compound & system & functional & remark & C 1s BE (vs. E$_{vac}$ of the adsorbate-free surface, one-point calibration to experiment) [eV] \\
\hline
α-cristobalite SiO2(101) with 4.9 Si-CH3 per nm² & C atom (in C4F6; bonded to 2 F and C) of reacted hexafluorobutadiene (turned into C5H3F6 (with CH3 from the slab, on Si)), coverage 0.61 per nm² & r2SCAN ΔSCF on r2SCAN+rVV10 geometries & its lab check passed, but had no case like this; other products may be lower & 294.58 \\